| crystal | space group | case | method | remark | result |
|---|---|---|---|---|---|
| In4P3As | P3m1 | - | RS-DDH | - | theoretical largest eigenvalue gap in the neighborhood of the Fermi level 0.915 eV; theoretical HOMO-LUMO gap 0.915 eV |
| CaAg2SnGe | Cmcm | - | DFT-LDA | doubtful: it includes the strain energy of another functional's geometry | E_mix (ref. CaAg2Ge2 and CaAg2Sn2, both I4/mmm) 9.929 meV per atom |
| MgAl2O4 | Cmcm | B substituting for Al, 1 in 12 | HSE06 hybrid DFT | - | lattice parameter along the a axis 2.759 Å; lattice parameter b 9.187 Å; c 9.427 Å; mean distance between the dopant and its 6 nearest neighbours 2.013 Å; relative variation of the volume per atom 0.549 % |
| Po6Bi2As4Se3 | C2/m | - | DFT-LDA | doubtful: the gap is so narrow that the bands may be crossed or inverted | theoretical energy band gap 0.05 eV |
| tetragonal diplatinum silicide | - | In-for-Pt substitution (In_Pt), 1 in 16 | r2SCAN meta-GGA | - | ΔE_sub 2.59 eV |
| Ga2Al4AsSb5 | Pmm2 | Pb substituting for Ga, 1 in 8 | HSE06 hybrid DFT | doubtful: it includes the strain energy of another functional's geometry | ΔE_sub 1.59 eV |
| Pt3Sb2 | Ibam | - | rev-vdW-DF2 | doubtful: it includes the strain energy of another functional's geometry | E_form -0.17 eV atom⁻¹ |
| In4AlP3Sb2(100) surface | I-4m2 | 6.4 Å film | DFT (PBEsol) | - | γ_surf 0.64 J m⁻² |